First-principles data

HISS gives interstitial H near the interface of amorphous HfO2 on amorphous In2O3 (5.4 Å into the amorphous HfO2 from interface 2, bonded to 1 O at charge +1, bonded to 2 Hf at charge -1) (remark: one site in one model; a metastable level in HSE06; the same calculation in HSE06 missed its lab check) a (0/-1) charge transition level above the VBM of amorphous In2O3 of 1.61 eV.